Simulation summary

Calculations on PbSnHfTiO6 (F-43m) (at 6 GPa) with PBEsol yield a calculated smallest direct gap of 1.986 eV.
Calculations on trigonal CdZnO2 (P3m1) (ε_biax = +4.5% in the (0001) plane) with PBE yield an energy relative to the unstrained cell of 22.69 meV/atom and a mean in-plane stress, positive in tension of 5.361 GPa.
With PBE, we obtain for Au3Pd3In2Sn (P3m1) an energy of formation of -0.2 eV per atom.
Experiment gives unstrained La5Si3 (I4/mcm) a band gap of 0 eV (a metal, no gap). Calculations on tetragonal La5Si3 (I4/mcm) (+1.2% shear deformation between [100] and [001]) with PBEsol yield a calculated band gap of 0.0 eV.